With r²SCAN+rVV10, we obtain for a bilayer of α-In2Se3 (fourfold side up) on α-In2Se3 (fourfold side down) with its upper layer shifted 1/6 of the cell's long diagonal from AbBcA AcBbA stacking (at +2% biaxial strain, sites lettered from the bottom, anions in capitals, AbBcA BaCcB is at 1/3) (remark: not checked against measurements) a stacking energy ΔE_stack relative to the AbBcA BaCcB registry of 66.19 meV per unit cell, a vdW gap d_vdW (atomic plane to atomic plane) of 3.379 Å and an electrostatic potential difference (vacuum above minus vacuum below) of 17.9 mV.